| crystal | symmetry | method | bulk modulus [GPa] |
|---|---|---|---|
| La12NiBi6Se5 | C2/m | r²SCAN | 57 |
| ReAsS | Pmn21 | r²SCAN | 167 |
| Ge3I4Br2 | Fdd2 | r2SCAN+rVV10 | 13 |
| Al4Zr12N9 | P-62m | r²SCAN | 185 |
| La2Th | Immm | r2SCAN+rVV10 | 31 |
| La5W2O12 | C2/m | r2SCAN+U | 150 |
| ThFe2P2 | Pnma | r2SCAN+rVV10 | 190 |
| ScZr2As3 | P4/nmm | r²SCAN | 114 |
| NiTi2Mo7S18 | Cm | r²SCAN | 52 |
| Cr5Se8 | C2/m | r²SCAN | 40 |
| CsY8Zr2Co2Ni6Bi8Te4 | Pm | r2SCAN+rVV10 | 46 |
| Rb8Hg4InVSi2Te16 | P-42m | r2SCAN+rVV10 | 21 |
| Li4RhH5 | I4/m | r²SCAN | 51 |
| Sc7Pd40BeSn8 | I4/mmm | r²SCAN | 146 |
| Ac3Te2Se2 | I213 | r2SCAN+rVV10 | 60 |
| ScMg2Rh2 | I4/mmm | r²SCAN | 90 |
| Cs2Nb7O18 | P-3m1 | r²SCAN | 124 |
| USbO5 | C2/c | r2SCAN+U | 189 |
| ScPt5Si | P4/mmm | r²SCAN | 223 |
| BaLaAlO4 | P212121 | r²SCAN | 113 |
| ZnGa2SnN4 | Cmc21 | r²SCAN | 174 |
| KGaSiTe4 | P4/nbm | r2SCAN+rVV10 | 16 |
| Zr6PtCd | F4132 | r²SCAN | 116 |
| CoGa7Sb8 | F-43m | r2SCAN+rVV10 | 56 |